Calculated properties

As4BiO20Sb3 [No. 1]
functional: HSE06
calculated energy band gap: 3.3 eV

Ac2O2Po [No. 139]
functional: r²SCAN
calculated energy band gap: 2.2 eV